- baddeleyite-type HfO2, Ti dopant on a Hf site adjacent to a F dopant on an O site, charge 0, spin 1/2, on the O site with 3 Hf at a mean 2.08 Å, about C1 symmetry, nucleus: O with 1 Ti at 2.00 Å and 2 Hf at 2.04 to 2.11 Å, 2.0 Å from the atom with the most spin: hybrid DFT (HSE06) isotropic ¹⁷O hyperfine coupling a 4.63 MHz, axial ¹⁷O hyperfine coupling b (A∥ = a + 2b) -1.14 MHz, quadrupole coupling eQVzz/h of ¹⁷O -1.00 MHz, field-gradient asymmetry η 0.59, net spin on the atom (in its Voronoi cell) 0.005 electrons, net s spin on the atom (in its PAW sphere) -0.001 electrons
- α-Al2O3 [R-3c], Tc dopant on an Al site, charge +2, spin 1, about C1 symmetry, nucleus: O with 3 Al at 1.88 to 2.04 Å and 1 Tc at 1.93 Å, 1.93 Å from the atom with the most spin: hybrid DFT (HSE06) isotropic ¹⁷O hyperfine coupling a -3.79 MHz, axial ¹⁷O hyperfine coupling b (A∥ = a + 2b) 5.44 MHz, quadrupole coupling eQVzz/h of ¹⁷O -3.02 MHz, field-gradient asymmetry η 0.73, net spin on the atom (in its Voronoi cell) 0.125 electrons, net s spin on the atom (in its PAW sphere) 0.001 electrons
- monoclinic ZrO2 [P21/c], Hf dopant on a Zr site adjacent to a Ga dopant on a Zr site, charge 0, spin 1/2, about C1 symmetry, nucleus: O with 3 Zr at 2.03 to 2.18 Å, 2.93 Å from the atom with the most spin: DD-PBE0 on HSE06 geometries (remark: a lower, rearranged state exists) isotropic ¹⁷O hyperfine coupling a -3.86 MHz, axial ¹⁷O hyperfine coupling b (A∥ = a + 2b) -4.76 MHz, quadrupole coupling eQVzz/h of ¹⁷O -0.98 MHz, net spin on the atom (in its Voronoi cell) 0.026 electrons